diffusion of the Si self-interstitial along the coincidence interface of B20 CoSi(001) with Ta-terminated WC-type TaN(0001), matched at 8:21 surface cells, rotated by 0°, TaN strained by -0.5% and -1.5% by RPBE (remark: the same calculation in r2SCAN missed its lab check; an idealized interface; not relaxed in its magnetic state; the defect's lowest form includes an antisite, and might come apart; the interface was relaxed in a higher electronic state) -> defect segregation energy with respect to bulk CoSi (negative = bound) -4.13 eV
diffusion of the Si self-interstitial along the coincidence interface of B20 CoSi(001) with Ti-terminated TiN(111), lattices matched 6:15 by surface cells, in-plane rotation 0°, TiN lattice strained to fit by 1.5% and -2.4% by r2SCAN (remark: this method missed its lab check; an idealized interface; the host has moments that may be an artifact; not relaxed in its magnetic state; the defect's lowest form includes an antisite, and might come apart; the interface was relaxed in a higher electronic state) -> defect segregation energy with respect to bulk CoSi (negative = bound) -4.61 eV
diffusion of the Si vacancy along the coincidence interface of B20 CoSi(001) with Ti(0001), 6:15 surface unit cells, twist angle 0°, in-plane strain in Ti of 3.4% and -0.5% by PBEsol (remark: the same calculation in r2SCAN missed its lab check; an idealized interface; metastable, as the host can rebuild around the defect; not relaxed in its magnetic state; the interface was relaxed in a higher electronic state) -> defect segregation energy with respect to bulk CoSi (negative = bound) -0.91 eV